Simulation summary

Task: estimate the vdW-DF-C09 result for S_As (site 1 of 2) in In4As3P (P-42m, tetragonal) (8.33% S-doped, under +1.6% (001) epitaxial strain).
Answer: calculated gap between the highest occupied and lowest unoccupied levels 0.000 eV